Formula  Space group  Functional  Result
Zn2VO(PO4)2  No. 108  r2SCAN+U  avg. Bader charge (Zn) 1.45 e; avg. Bader charge (V) 2.14 e; avg. Bader charge (P) 3.89 e; avg. Bader charge (O) -1.42 e
HfNbMo14  No. 65  DFT-r2SCAN  DOS(E_F) (with SOC) 0.50 per eV per atom
Li4GeIrO6  No. 5  DFT-HSE06  calculated minimum direct energy gap 1.60 eV
Ni2HfGe  No. 194  DFT-r2SCAN  V_zz at the Ni nucleus -1.90 ×10²¹ V/m²; asymmetry parameter of the electric field gradient at Ni 0.00; size of the Ni NMR quadrupolar coupling C_Q 7.45 MHz; highest Ni NQR frequency 3.73 MHz; V_zz at the Hf nucleus -10.5 ×10²¹ V/m²; asymmetry parameter of the electric field gradient at Hf 0.00